First-principles data

bare Co(0001) slab, C atom (in C2H6In; bonded to 3 H and In; one of 2 alike) of the adsorbed product of the step InMe3 → InMe2* + Me*, θ = 1.19 nm⁻² / PBEsol ΔSCF on r2SCAN+rVV10 geometries (remark: its lab check passed, but had no case like this; the product may have lower forms) / BE(C 1s) relative to the Fermi edge with single-line experimental calibration: 283.04 eV
amorphous Ga-Zn oxide (Ga:Zn = 2:1), O vacancy holding one H (charge 0; as H on metal; the missing O was bonded to 2 Ga and 2 Zn; nearest metals Zn at 1.9 Å, Ga at 2.0 Å, Zn at 2.4 Å, Ga at 2.4 Å and Zn at 3.4 Å) / HSE06 (remark: not checked against measurements; a learned potential made the glass; it may ionize in a larger cell) / energy relative to the average of the states with one more and one fewer electron (positive means this form is never stable): 0.74 eV
tantalum (Ta) (Im3̄m), random substitution of tantalum by iridium, c = 3.0/100 per lattice site, no phonons, direction-averaged / LDA + Kubo-Greenwood on PBEsol geometries / residual electrical resistivity: 6.7 μΩ·cm / residual resistivity per unit defect concentration: 2.2 μΩ cm per % of sites
tetragonal (P42/nmc) Hf₀.₇₅Zr₀.₂₅O₂ doped with 3.12 at.% Ti (cation basis), unstressed, disorder represented by a single Hf₂₃Zr₈TiO₆₄ quasirandom cell / HSE06 (remark: not checked against measurements) / min(apc, bpc, cpc): 5.058 Å / intermediate pseudo-cubic cell parameter: 5.058 Å / maximum pseudocubic lattice parameter: 5.195 Å
restructured C54 TiSi₂(001) with 0.6 I nm⁻² adsorbed on the initially bare surface, 1.57 nm² slab cell / r2SCAN+rVV10 / Q_Bader (mean, before modification) of surface Ti that ends up bonded to 1 added I: 1.18 e / mean Bader charge of surface Ti bonded to 1 added I, after modification: 1.23 e / initial average length of the back bonds to silicon and titanium left intact by the modification, for surface titanium that binds 1 of the introduced iodine atoms: 2.660 Å / average intact back-bond distance to Si and Ti on the modified surface, for surface Ti coordinated by 1 added I: 2.723 Å
N(CH₃)₂ ligand loss from adsorbed Al(N(CH₃)₂)2, Al(N(CH₃)₂)2* → Al(N(CH₃)₂)* + N(CH₃)₂*, on the Al-terminated Ni₂Al₃(101̄1) surface / RPBE//rev-vdW-DF2 (remark: this method puts whole depositions too far uphill) / surface reaction energy ΔE, each adsorbate in its own cell: -0.24 eV
reaction HF* → F* + H* on Si-terminated PtSi(011) (axes b < a < c) precovered with 5.7 F per nm², slab cell with a surface area of 1.58 nm² / harmonic transition-state theory on optB88-vdW//rev-vdW-DF2 (remark: the same calculation in rev-vdW-DF2 missed its lab check on clean surfaces' barriers; the surface itself rearranges; the layer rearranges into a lower form than its reference; counts from the reactant's rearranged layer; the top may be too high, as its layer is in a higher form than the reactant's) / lg(k_fwd/s⁻¹) at 200 °C: 0.6 / lg(k_fwd/s⁻¹) at 300 °C: 2.6 / lg(k_fwd/s⁻¹) at 400 °C: 3.9
adsorbate-free Ni(111) surface, ordered monolayer of the phosphonic acid C6H7O3P (R-PO(OH)2 → RPO3* + H2, R = phenyl), Γ = 3.85 molecules nm⁻², 2/cell / rev-vdW-DF2 (remark: this kind of calculation missed its lab check) / SAM thickness (uncoated surface's top atom to molecules' top atom, H atoms excluded): 6.8 Å
reaction CH3CH(CH3)CH3* → CH3CH(CH2)CH3* + H* on Al-terminated γ-TiAl(110) precovered with 4.4 Al(CH3) per nm², slab cell with a surface area of 1.37 nm² / rev-vdW-DF2 (remark: this method missed its lab check on clean surfaces' barriers) / activation energy from the adsorbed reactant: 1.76 eV / reverse Ea relative to isolated adsorbed products: 0.91 eV / ETS relative to the gas-phase reactant: 1.43 eV / coverage-induced shift of the transition-state energy from its clean-surface value, both relative to the gas phase: 0.20 eV
a free-standing (011) film of 8 cation layers cut from polar orthorhombic (Pca21) ZrO2, polar axis c, at -3% biaxial strain, bare / r2SCAN+rVV10 (remark: the same calculation in HSE06 missed its lab check; it may have no barrier to the lower form; only metastable; the k-mesh can miss a band edge) / IP (bulk VBM, P⁺ surface): 6.48 eV / E_vac − E_VBM(bulk) at the negative polar surface: 7.76 eV
alpha-alumina (R3̄c), interstitial cobalt atom, charge +1, spin 1, about S6 symmetry, nucleus: O with 4 Al at 1.85 to 1.98 Å, 4.64 Å from the atom with the most spin, mean of 6 alike / HSE06 / ¹⁷O HFC principal value Aii (lowest in magnitude): -0.48 MHz / ¹⁷O HFC principal value Aii (second largest in magnitude): -0.49 MHz / principal component of A(¹⁷O) with the largest absolute value: -1.01 MHz / core-polarization contribution to the ¹⁷O isotropic hyperfine coupling constant: 0.05 MHz
shorted FeCAP made of (001)-oriented Pca21 ZrO₂ and W(110) electrodes, 8 cation planes thick, bcc W strained to fit the film, abrupt single-domain model, polarization counted from cubic fluorite, with 1/2 H added for each outermost cation at its top interface, polarized away from the top interface / LDA on r2SCAN+rVV10 geometries (remark: not checked against measurements) / through-thickness electric field in the film (positive along P, negative against it): 1.8 MV/cm
(Si, Sn)-codoped t-ZrO₂ (P42/nmc) with dopants on 3.12% and 3.12% of cation sites, respectively, unstressed, disorder represented by a single Zr₃₀SiSnO₆₄ quasirandom cell / HSE06 on r2SCAN+rVV10 geometries (remark: not checked against measurements) / top of the occupied states relative to that of the polar Pca2_1 phase, anion-aligned: -0.12 eV / conduction-band-minimum shift from the polar Pca21 phase's value, anion-aligned: 0.13 eV
O vacancy close to the GaN(11̄00)/SiO₂ interface, site in the amorphous SiO₂ film, 4.5 Å off interface 1, CN = 2 (Si) / HSE06 (remark: one site in one model; not converged with the cell's size; this method missed its lab check) / effective correlation energy U_eff at charge state +1: -1.10 eV
a-InGaZnO (In:Ga:Zn = 1:3:2), Zn atom (bonded to 4 O; 3.67 Å from the defect) at interstitial H (charge -1; as H on metal; nearest metals Zn at 1.7 Å, Zn at 1.7 Å, Ga at 2.6 Å, Ga at 3.0 Å and Zn at 3.6 Å) / r²SCAN (remark: not checked against measurements; a learned potential made the glass; usually not the lowest form at this charge; without the cell's charged background, about 0.2 eV higher per unit of positive charge; with the core hole its sign may differ) / initial-state Zn 1s core-level binding energy shift relative to the Zn average in the defect-free film: 0.05 eV / ΔEB(Zn 1s, initial state) with respect to the same site in the defect-free cell: 0.09 eV
hydrogen interstitial (H_i) in the vicinity of the monolayer WS₂/a-HfO₂ interface, within amorphous HfO₂, 5.6 Å off interface 2, attached to 1 O in charge state q = +1, to 3 Hf in charge state q = -1 / HSE06+D3(BJ) (remark: one site in one model; the H stays a proton, with its electrons on the stack's own atoms; its depth differs with its charge; this method missed its lab check) / effective correlation energy U_eff at charge state 0: -3.83 eV
titanium monosilicide (TiSi) (Pnma), vacancy-assisted iridium migration, substituting for Si, with an Si vacancy partner, cell setting b < c < a / PBEsol on r2SCAN geometries (remark: not checked against measurements) / solute–vacancy binding enthalpy at 0 K (positive when the pair is bound): 0.44 eV
hydroxylated (001) surface of monoclinic HfO₂ with 7.6 bridging OH groups per nm², C atom (in C11H24N3Zr; bonded to H and 2 C; one of 4 alike) of reacted ZrCp(NMe2)3 (turned into C11H24N3Zr (with H from the slab, on Hf and O)), θ = 0.95 nm⁻² / r2SCAN on r2SCAN+rVV10 geometries (remark: other products may be lower) / initial-state Bader charge of C (no core hole): -0.11 e / C Bader charge (core-hole state, incl. hole charge): -1.24 e / gain in QTAIM electron population of the adsorbate due to the core hole (exaggerates the charge transfer): 0.14 / spread of the C 1s initial-state shifts across like atoms (highest minus lowest): 0.20 eV
one Ar atom on free-standing monolayer 1H-MoS2 with a vacancy of one Mo and three of its S neighbours (cut from the upper face) / HSE06-D3(BJ) on r2SCAN+rVV10 geometries (remark: r2SCAN+rVV10 missed its lab check on the few such cases measured; the defect has reconstructed, with an atom moved to another site; partly strain, at r2SCAN+rVV10's lattice constant) / saddle-point energy for passage through the sheet, referenced to the gas phase: 3.79 eV / translocation barrier from the upper-side physisorption well: 3.95 eV / activation energy Ea from the in-pore minimum to the highest point of the crossing path: 3.98 eV
amorphous ternary oxide containing indium and zinc in a mole ratio of 1 to 5, Zn atom (bonded to 4 O; 3.44 Å from the defect) at an O vacancy holding two H (charge 0; as two H on metals; the missing O was bonded to 4 Zn; nearest metals Zn at 1.7 Å, Zn at 2.0 Å, Zn at 2.1 Å, Zn at 2.6 Å and In at 3.1 Å) / HSE06 on r2SCAN geometries (remark: such values missed their lab check; a learned potential made the glass) / nuclear quadrupole coupling constant C_Q of ⁶⁷Zn: 15.1 MHz
cadmium telluride (CdTe), ruthenium dopant on a cadmium site, net magnetization 1 μB (q = +1), 2 μB (q = 0), metastable geometry for q = 0 / r²SCAN (remark: such values missed their lab check) / PL FWHM (0 K, hole capture, initial charge 0): 0.09 eV
loss of one H atom from adsorbed HCOOH to the Rh(111) surface, leaving HCOO* and H*, at a fluorine precoverage of 9.9 atoms per nm², slab cell with a surface area of 1.01 nm² / harmonic transition-state theory on rev-vdW-DF2 (remark: this method missed its lab check on clean surfaces' barriers; the barrier may be too high, as the path starts above the reactants' lowest state) / lg(k_fwd/s⁻¹) at 200 °C: -2.0 / lg(k_fwd/s⁻¹) at 300 °C: 0.5 / lg(k_fwd/s⁻¹) at 400 °C: 2.4 / log10(k_rev/s⁻¹) at 300 °C, per site at unit coverages: 4.4
amorphous In-Ga oxide (In:Ga = 2:1), In atom (bonded to 5 O; 3.21 Å from the defect) at an O vacancy holding two H (charge +2; as one H on metal and a hydroxyl; the missing O was bonded to 1 In and 2 Ga; nearest metals Ga at 1.8 Å, Ga at 2.0 Å, In at 2.6 Å, In at 3.3 Å and In at 3.3 Å) / LAK on r2SCAN geometries (remark: such values missed their lab check, which had only other elements; a learned potential made the glass; includes a lasting rearrangement of the glass) / nuclear quadrupole interaction constant C_Q(¹¹⁵In): 149 MHz
orthorhombic Pmc2₁ MgZnO₂ with In at 1.3×10²¹ cm⁻³ on 6.25% of Zn sites, ordered alloy phase, periodic dopants in the neutral charge state, undoped r2SCAN lattice vectors, spin-orbit effects omitted / TASK on r2SCAN geometries (remark: not checked against measurements) / EF − E_CBM of the pure host at equal electron concentration with a homogeneous compensating background charge: 1.032 eV
h-boron nitride, carbon–magnesium defect pair (C_{B}–Mg_{B}), at the measured lattice, charge -1, spin 1/2, about C1 symmetry, nucleus: B with 3 N at 1.44 to 1.46 Å, 2.48 Å from the atom with the most spin / r2SCAN on HSE06 geometries (remark: this charge is never the stable one) / CQ(¹¹B): 3.38 MHz / N↑ − N↓ in the atom's Voronoi cell: 0.045 electrons
interfacial In in the Rh(111)/Si₃N₄(0001) coincidence interface (beta polymorph of Si₃N₄), solute on an Rh site, 3.2 Å from the interface, 1.56 nm²/solute, 25:3 matched surface cells, rotated 30°, Si₃N₄ strained by 2%/2% / r²SCAN (remark: not checked against measurements; an idealized interface, with no sites tried inside the Si3N4) / E_seg relative to a substitutional site in bulk Rh (negative if bound): -0.47 eV
amorphous In-Ga-Zn oxide (In:Ga:Zn = 1:4:1), H atom (neighbours In at 1.75 Å (which has 5 O); nearest O at 2.40 and 2.48 Å) at interstitial H (charge -1; as H on metal; nearest metals In at 1.7 Å, Ga at 2.6 Å, In at 2.7 Å, Ga at 2.8 Å and Zn at 2.8 Å) / LAK on r2SCAN geometries (remark: such values missed their lab check, which had only other elements; a learned potential made the glass; usually not the lowest form at this charge) / ²H quadrupole coupling C_Q (eQV_zz/h): 0.061 MHz / quadrupolar asymmetry parameter ηQ: 0.10
3C-silicon carbide (F4̄3m), aluminum–carbon defect pair (Al_{Si}–C_{Si}), ground-state configuration in each charge state / HSE06 (remark: a charge isn't stable at this strain; not checked against measurements) / thermodynamic transition level ε(+1/0) relative to the valence band maximum at a hydrostatic volumetric strain of -1.5%: -0.070 eV / (+1/0) transition level above the valence band maximum under -2% biaxial (001) in-plane strain, for the lowest-energy orientation: -0.209 eV / (+1/0) transition level above the valence band maximum under +2% biaxial (001) in-plane strain, for the lowest-energy orientation: -0.055 eV / (+1/0) charge transition level above the VBM at -1% strain under uniaxial stress along [110], most favorable defect orientation: -0.107 eV
Ir(111)-(2×2) with 0.25 ML of O in fcc sites, N atom (bonded to 2 H and C, and to Ir of the surface; donating 2 H bonds to O) of intact adsorbed MeNH2, θ = 0.98 nm⁻² / PBEsol ΔSCF on r2SCAN+rVV10 geometries (remark: its lab check passed, but had no case like this) / BE(N 1s) relative to the Fermi edge with single-line experimental calibration: 399.91 eV
amorphous In-Ga-Zn oxide (In:Ga:Zn = 2:1:3), O atom (bonded to 2 In and 1 Ga; to 3 In and 1 Ga without the defect; 3.59 Å from the defect) at an O vacancy holding two H (charge +2; as one H on metal and a hydroxyl; the missing O was bonded to 1 Ga and 3 Zn; nearest metals Zn at 1.9 Å, Zn at 2.0 Å, Zn at 2.3 Å, Ga at 3.1 Å and Zn at 3.4 Å) / HSE06 on r2SCAN geometries (remark: such values missed their lab check; a learned potential made the glass; the sign means little, as η is near 1) / ¹⁷O quadrupole coupling constant (C_Q): 4.73 MHz
indium gallium zinc oxide (ZnInGaO₄) (R3m), silicon dopant on a gallium site, ordered structure, +1 charge state / PBEsol (partly with r2SCAN force constants) + T-matrix (remark: not checked against measurements; the defect's scattering is probably a little low; a charged defect's resonance can depend on the cell's size; the real, disordered material conducts heat much less well) / lowest frequency of resonant phonon scattering, identified from phase shifts, sharp or broad: 4.7 THz
alpha-quartz silica, silver dopant on a silicon site, charge +1, spin 1, about C1 symmetry, nucleus: O with 2 Si at 1.60 to 1.62 Å, 2.54 Å from the atom with the most spin / HSE06 (remark: a lower, rearranged state exists; may be spin-contaminated) / ¹⁷O HFC principal value Aii (lowest in magnitude): 5.48 MHz / ¹⁷O HFC principal value Aii (second largest in magnitude): 5.51 MHz / principal component of A(¹⁷O) with the largest absolute value: -15.0 MHz / core-polarization contribution to the ¹⁷O isotropic hyperfine coupling constant: 5.60 MHz